amorphous PbO-doped TiO2 (13 mol% PbO) was studied in r2SCAN with HSE06's shift (remark: a learned potential made the glass), where its theoretical Tauc gap equals 3.83 eV and its refractive index at 633 nm equals 2.405. Within r2SCAN+rVV10, amorphous Al35La35Si30 oxide (remark: a learned potential made the glass) is found to have a density of 4.174 g/cm³, a Young's modulus of 81.2 GPa, a mean coordination of the cations of 5.12, a mean bond length of 2.088 Å and a formation energy of -3.37 eV/atom. amorphous WO3-PbO-TeO2 (molar ratio 40:36:24) was studied in r2SCAN meta-GGA (remark: a learned potential made the glass), where its static dielectric constant equals 20.1. amorphous ZrO2-La2O3 (molar ratio 69.3:30.7) was studied in r2SCAN meta-GGA (remark: a learned potential made the glass), where its static dielectric constant equals 24.7. amorphous Hf32Si30Nb20Zr18 oxide was studied in r2SCAN meta-GGA (remark: a learned potential made the glass), where its static dielectric constant equals 13.8. amorphous Ge12Se88 was studied in r2SCAN+rVV10 (remark: a learned potential made the glass), where its density equals 4.194 g/cm³, its Young's modulus equals 11.6 GPa, its mean coordination equals 2.24, its mean bond length equals 2.367 Å and its formation energy equals -0.0171 eV/atom. amorphous Zn0.54In0.46O1.23 was studied in r2SCAN with HSE06's shift (remark: a learned potential made the glass), where its refractive index at 633 nm equals 2.177. amorphous Sb43Se36Ge21 was studied in r2SCAN with HSE06's shift (remark: a learned potential made the glass), where its refractive index at 1550 nm equals 4.519. amorphous La2O3-SiO2-HfO2 (molar ratio 57.5:29.9:12.6) was studied in r2SCAN meta-GGA (remark: a learned potential made the glass), where its static dielectric constant equals 21.8. Within r2SCAN with HSE06's shift, amorphous Se54S31Ge8P7 (remark: a learned potential made the glass; this method failed a lab check: Tauc gap, between like materials) is found to have a theoretical Tauc gap of 1.76 eV. Within r2SCAN meta-GGA, amorphous Al2O3-Ta2O5-La2O3-SiO2 (molar ratio 45.9:19.3:18.3:16.5) (remark: a learned potential made the glass) is found to have a formation energy of -3.212 eV/atom. amorphous Al2O3-SiO2-TiO2 (molar ratio 47.1:30.9:22.1) was studied in r2SCAN meta-GGA (remark: a learned potential made the glass), where its static dielectric constant equals 8.70. amorphous Al2O3-Y2O3-SiO2 (molar ratio 34.6:22.8:42.5) was studied in r2SCAN meta-GGA (remark: a learned potential made the glass), where its formation energy equals -3.278 eV/atom. amorphous Ta2O5-TiO2-Al2O3 (molar ratio 48.1:47.3:4.6) was studied in r2SCAN with HSE06's shift (remark: a learned potential made the glass), where its theoretical Tauc gap equals 4.46 eV and its refractive index at 633 nm equals 2.157. Within r2SCAN+rVV10, amorphous Te52Ge32Si16 (remark: a learned potential made the glass) is found to have a density of 5.012 g/cm³, a Young's modulus of 28.3 GPa, a mean coordination of 2.96, a mean bond length of 2.617 Å and a formation energy of 0.0582 eV/atom. Within r2SCAN with HSE06's shift, amorphous Ge39Se37As24 (remark: a learned potential made the glass; this method failed a lab check: Tauc gap, between like materials) is found to have a theoretical Tauc gap of 0.661 eV.